| Crystal | System | Functional | Remark | Result |
|---|---|---|---|---|
| the reaction Si3H8* → SiH3SiH2SiH2* + H* on Si-terminated tetragonal WSi2(112) precovered with 4.8 CH3 per nm² | 1.24 nm² cell | RPBE//rev-vdW-DF2 | - | Ea of the reverse step, with the products adsorbed apart as the reference 0.50 eV; energy of the activated complex relative to the reactant in the gas phase 1.64 eV; ΔEa,app (covered − clean), with gas-phase reference states 0.94 eV |
| reaction H2O* + O* → 2 OH* on Si-terminated NbSi2(10-12) precovered with 13.7 O per nm² | simulation cell of 1.53 nm² in the surface plane | rev-vdW-DF2 | this method missed its lab check on clean surfaces' barriers; the surface itself rearranges; the layer has a lower arrangement that the search missed; the layer rearranges into a higher form than its reference, and a lower one may exist; may include a further rebuilding of the surface; the barrier may be too low, as DFT didn't follow the whole path | Ea of the reverse step, with the products adsorbed apart as the reference 2.81 eV |
| scission of surface-bound HCOOH into surface-bound HCO and OH on Mo(321) predosed with F to 10.8 atoms/nm² | simulation cell of 1.11 nm² in the surface plane | RPBE//rev-vdW-DF2 | the layer rearranges into a higher form than its reference, and a lower one may exist | Ea of the reverse step, with the products adsorbed apart as the reference 1.45 eV |
| the reaction SiH3CH3* → CH3* + SiH3* on Si-terminated TaSi2(10-12) precovered with 11.8 Si per nm² | 1.53 nm² cell | RPBE//rev-vdW-DF2 | - | Ea of the reverse step, with the products adsorbed apart as the reference 2.80 eV; energy of the activated complex relative to the reactant in the gas phase 1.76 eV |
| SiHCl₃* → SiHCl₂* + Cl* on Co/Si-terminated CoSi(100) with 1.9 (Cp) per nm² already adsorbed | simulation cell of 1.56 nm² in the surface plane | RPBE//rev-vdW-DF2 | DFT didn't follow the whole path | Ea of the reverse step, with the products adsorbed apart as the reference 1.41 eV |
| N₂O* → N₂* + O* on Rh(111) at a MeCp precoverage of 1.9 nm⁻² | simulation cell of 1.57 nm² in the surface plane | RPBE//rev-vdW-DF2 | the top lies below the separated reactants or products | Ea of the reverse step, with the products adsorbed apart as the reference 2.45 eV; energy of the activated complex relative to the reactant in the gas phase 0.11 eV |
| SiH₃SiH₂(ads) → SiH₃(ads) + SiH₂(ads) on Mo₃Si(110) (Si termination, O precoverage 5.9 nm⁻²) | simulation cell of 1.35 nm² in the surface plane | rev-vdW-DF2 | this method missed its lab check on clean surfaces' barriers; the layer rearranges into a higher form than its reference, and a lower one may exist | Ea of the reverse step, with the products adsorbed apart as the reference 0.66 eV; ΔEa,app (covered − clean), with gas-phase reference states 0.28 eV |
| reaction HI* → H* + I* on Ru(0001) precovered with 0.6 cymene per nm² | 1.59 nm² cell, cymene: p-cymene | r2SCAN+rVV10//rev-vdW-DF2 | the same calculation in rev-vdW-DF2 missed its lab check on clean surfaces' barriers; the path may rise further; only an estimate, as no saddle converged | Ea of the reverse step, with the products adsorbed apart as the reference 2.66 eV |
| the reaction N2H4* → 2 NH2* on Ir(111) precovered with 1.9 (Cp) per nm² | 1.61 nm² cell | r2SCAN+rVV10//rev-vdW-DF2 | the same calculation in rev-vdW-DF2 missed its lab check on clean surfaces' barriers; the layer rearranges into a lower form than its reference; the layer has a lower arrangement that the search missed | Ea of the reverse step, with the products adsorbed apart as the reference 1.46 eV |
| Ni(CH₂CHCH₂)₂(ads) → Ni(CH₂CHCH₂)(ads) + CH₂CHCH₂(ads) on NiSi₂(111) (Si termination, Ni precoverage 15.6 nm⁻²) | simulation cell of 1.15 nm² in the surface plane | r2SCAN+rVV10//rev-vdW-DF2 | the same calculation in rev-vdW-DF2 missed its lab check on clean surfaces' barriers; an earlier saddle may be higher | Ea of the reverse step, with the products adsorbed apart as the reference 0.20 eV; energy of the activated complex relative to the reactant in the gas phase -2.71 eV |
| reaction Ir(CH2CHCH2)(CH2CCH2)* → Ir(CH2CHCH2)* + CH2CCH2* on Si-terminated IrSi(011) (axes b < a < c) precovered with 15.3 Si per nm² | simulation cell of 1.57 nm² in the surface plane | optB88-vdW//rev-vdW-DF2 | the same calculation in rev-vdW-DF2 missed its lab check on clean surfaces' barriers; the surface itself rearranges; an adsorbed state may be short-lived; the saddle has no imaginary mode on a rigid slab; the layer is metastable; the saddle is mainly another motion than the bond's breaking | Ea of the reverse step, with the products adsorbed apart as the reference 2.55 eV |
| fragmentation of adsorbed SiH₃Cl into adsorbed SiH₂Cl and one hydrogen adatom on the Si-terminated (111) face of C54 TiSi₂ precovered with iodine at an areal density of 5.9 atoms/nm² | simulation cell of 1.36 nm² in the surface plane | r2SCAN+rVV10//rev-vdW-DF2 | the same calculation in rev-vdW-DF2 missed its lab check on clean surfaces' barriers; the surface itself rearranges; the layer has a lower arrangement that the search missed; the saddle has no imaginary mode on a rigid slab; the layer rearranges into a higher form than its reference, and a lower one may exist | Ea of the reverse step, with the products adsorbed apart as the reference 0.35 eV |